Simulation summary

## monoclinic Bi$_2$PtIrO$_8$ (P2/m, no. 10)
r²SCAN results
formation energy from the elements: -0.87 eV/atom

## tetragonal V$_4$Ru$_5$Ge (P4/mmm, no. 123)
r²SCAN results
formation energy from the elements: -0.31 eV/atom